WAl3 (Pmm2) by MACE-MPA-0 (machine-learned potential) => formation energy -0.07 eV per atom